Computed values

Within PBE, ordered Mg0.5Zn0.5O (space group Cm) ((10-10) biaxial strain ε = -2% (a {211} plane of the underlying cubic structure)) is found to have a calculated maximum bandgap in the neighbourhood of the Fermi energy of 1.617 eV and a calculated E_LUMO − E_HOMO of 1.617 eV. In the lab, Mg0.5Zn0.5O (alloy) shows a band gap of 4.5 eV (film, metastable solid solution).